Computed values

GaP, native Ga interstitial ($\mathrm{Ga_{i}}$), charge 0, spin 1/2, about Cs symmetry, nucleus: P with 4 Ga at 2.33 to 2.36 Å, 5.16 Å from the atom with the most spin; DD-PBE0 on HSE06 geometries (remark: this charge is never the stable one; the state is in doubt; the isotropic part lacks core polarization); isotropic ³¹P hyperfine coupling a 51.9 MHz; axial ³¹P hyperfine coupling b (A∥ = a + 2b) 3.91 MHz
α-quartz SiO$_2$ in P3$_2$21, complex of P incorporated on the Si sublattice and F incorporated on the O sublattice ($\mathrm{P_{Si}}$–$\mathrm{F_{O}}$), charge +1, spin 1/2, about C1 symmetry, nucleus: P with 3 O at 1.53 to 1.55 Å, part of the defect and with the most spin; DD-PBE0 on HSE06 geometries (remark: this charge is never the stable one; the isotropic part lacks core polarization); isotropic ³¹P hyperfine coupling a 2978 MHz; axial ³¹P hyperfine coupling b (A∥ = a + 2b) 196 MHz
InP, phosphorus–indium divacancy ($\mathrm{Vac_{P}}$–$\mathrm{Vac_{In}}$), charge -1, spin 1/2, about C3v symmetry, nucleus: P with 4 In at 2.53 to 2.58 Å, 2.53 Å from the atom with the most spin, mean of 3 alike; HSE06 hybrid DFT (remark: this charge is never the stable one; the isotropic part lacks core polarization); isotropic ³¹P hyperfine coupling a 32.5 MHz; axial ³¹P hyperfine coupling b (A∥ = a + 2b) 10.1 MHz
wurtzite GaN in P63mc, P on N's site, charge +1, spin 1/2, about C1 symmetry, nucleus: P with 4 Ga at 2.23 to 2.29 Å, part of the defect and with the most spin; HSE06 hybrid DFT (remark: the isotropic part lacks core polarization); isotropic ³¹P hyperfine coupling a 28.4 MHz; axial ³¹P hyperfine coupling b (A∥ = a + 2b) 149 MHz